crystal	space group	theory	remark	formation energy [eV per atom]
Ca2ZnNSb	P4/mmm	PBEsol	-	-0.80
MgRu2Al3	P4/mmm	LDA	-	-0.50
Ba3SiS5	I4/mcm	r2SCAN	-	-2.03
ordered Mg0.75Zn0.25Cl2	C2	r2SCAN	doubtful: it relaxed to a cell whose proportions differ from the given one's by over 8%	-1.89
TaNb2	Cmmm	HSE06	-	0.00
BaSrBi2O2Te3	Cm	r2SCAN	-	-1.54
GaNbO4	F-43m	MS-B86bl	-	-2.25
Ca2AuP	Fm-3m	r2SCAN	-	-1.03
InGa2B2As5	R3m	vdW-DF3-opt1	doubtful: it includes the strain energy of another functional's geometry	0.09
TaNbMoP3	R3	PET-OMAD-S (machine-learned potential)	-	-0.95
ordered SnSe0.5Te0.5	P4/nmm	r2SCAN	-	-0.31
Ta3MoAu2	Amm2	HSE06	-	-0.07
Cs2AgI	R3m	PBEsol	-	-0.70
AgInGa4Te2S2Se4	P2	r2SCAN	-	-0.59
TiVGe	Pmm2	SevenNet-0 (machine-learned potential)	doubtful: it relaxed to a cell whose proportions differ from the given one's by over 8%	-0.45
SnNbAsO6	P312	SOGGA	-	-1.82
Cu2PbO2	C2/c	r2SCAN	-	-0.80
NbMoCN	R3m	PET-OMat-S (machine-learned potential)	-	-0.44
GdSnC	P4/nmm	r2SCAN	-	0.28
ZrNi2P2	P-3m1	PBEsol	-	-1.00
KNaTeCl6	P312	r2SCAN+D3(BJ)-ATM	-	-1.43
CsRbIBr	Imm2	vdW-DF-cx	-	-2.08
Zr3AgZn2	P4/mmm	OFR2	doubtful: it includes the strain energy of another functional's geometry	-0.19
CaBiO3	R3	N12	-	-1.86
SrCuH3	Cmc21	PBEsol	-	-0.40
Ag3BiSe4	P-43m	r2SCAN	-	-0.11
Zr3RuPd2Al3	P-62m	optB88-vdW	-	-0.72
BaSr2NiO4	C2/c	r2SCAN	-	-2.41
Cs2Na2OIBr	I4mm	LDA	doubtful: it includes the strain energy of another functional's geometry	-1.61
Ti3Pt3Ge2C	I-4m2	LDA	-	-0.40
Sc4Ga3N7	R3m	PBEsol	-	-1.23
Sc2Y	I4/mmm	PBEsol	-	0.06